At the HSE level, Mn₂SiS₄ olivine shows a calculated direct gap E_g^dir of 2.52 eV.